* Ti₂LaKO₆ [Amm2], phosphorus-for-oxygen substitution (site 1 of 3), 16.7% P: DFT-PBE lattice constant a 8.741 Å, b lattice parameter 6.259 Å, lattice parameter c 6.259 Å, avg. dopant–NN distance (2 neighbors) 2.646 Å, atomic volume change ΔΩ/Ω_0 30.66 %
* GaAlIn₃N₂As₃(010) slab [Cm], 7.8 Å film: DFT (LDA) conduction band minimum below the vacuum level 4.49 eV
* MgCdSTe(11-20) slab [P3m1], 8.6 Å film: HSE06@PBE ionization energy 6.34 eV
* Al₂Ru(110) slab [I4/mmm], 8.9 Å film: DFT-PBE E_surf 1.73 J/m²
* PdCo₃Fe₄ [Im-3m]: DFT-PBEsol lattice constant a 5.715 Å
* GeBi₂Te₄ [R3m]: DFT-PBE hole effective mass (harmonic mean over directions) 0.211 m_0
* BiSbSeTe₂ [R3m], 2D form, 2 layers: hybrid DFT (HSE06) calculated bandgap 0.68 eV
* Zr₂S₃Se [P3m1], antimony-for-sulfur substitution (site 1 of 3), 1 in 12: hybrid DFT (HSE06) (remark: doubtful: the step to a band edge, which was taken from another method's bands, may not hold here) calculated energy separation between the highest filled and lowest empty states 0.000 eV
* HgCd2S2Se [P3m1], (11-20) surface, 4.2 Å film: DFT-PBEsol ionization energy 5.72 eV
* MoW₃Si₈(010) slab [Cmmm], 3.9 Å film: DFT-PBE mean NN distance 2.519 Å, slab thickness between the outermost nuclei 2.497 Å, minimum interatomic distance 2.467 Å
* Te₂Se [C2]: DFT (LDA) (remark: doubtful: it includes the strain energy of another functional's geometry) mixing enthalpy (reference states: Te and Se, both in space group P3121) -27.43 meV atom⁻¹
* Ti₂PbBaO₆ [I4mm]: DFT-PBEsol static dielectric constant ε_0 185.9
* Sn₃Ti₂S₅Se₅ [P3m1], antimony-for-tin substitution (site 3 of 3), 11.1% Sb: PBE+D3(BJ) lattice constant a 3.642 Å, lattice parameter c 29.22 Å, avg. dopant–NN distance (6 neighbors) 2.710 Å, atomic volume change ΔΩ/Ω_0 -0.042 %
* Li6LaYBi4 [P2/m], neutral Li interstitial, 24-atom cell, from the pure elements: DFT (LDA) (remark: doubtful: it includes the strain energy of another functional's geometry) formation energy 0.35 eV
* PtHfGe₂ [Pmn2₁]: DFT-PBE calculated bandgap 0.00 eV
* InCo₂HfSc [Cmmm]: DFT (LDA) average DOS within approximately ±0.4 eV of the Fermi level 0.970 states/eV per atom